{"compound": "hydroxylated monoclinic (-111) HfO₂ with surface densities of 2.3 × 10¹⁴ cm⁻² terminal OH, 2.3 × 10¹⁴ cm⁻² bridging OH and 2.3 × 10¹⁴ cm⁻² H₂O", "system": "reacted hexafluorobutadiene (split into F (on Hf) and C4F5 (on O)), at a coverage of 0.76/nm²", "method": "r2SCAN on r2SCAN+rVV10 geometries", "remark": "other products may be lower", "vacuum-level shift upon adsorption (vs. the adsorbate-free surface) [eV]": 0.49}
{"compound": "AlN(10-10), with one OH on each top Al and one H on each top N", "system": "intact adsorbed SiCl4, coverage 1.08 per nm²", "method": "r2SCAN on r2SCAN+rVV10 geometries", "remark": "the surface is metastable, as it has a lower form; at best metastable, as a reacted form is lower", "vacuum-level shift upon adsorption (vs. the adsorbate-free surface) [eV]": 1.60}
{"compound": "α-cristobalite SiO₂(101) surface with 4.9 single silanol groups per nm²", "system": "intact adsorbed Sr(C5Me5)2, at a coverage of 0.61/nm²", "method": "r2SCAN on r2SCAN+rVV10 geometries", "remark": "at best metastable, as a reacted form is lower", "vacuum-level shift upon adsorption (vs. the adsorbate-free surface) [eV]": 0.22}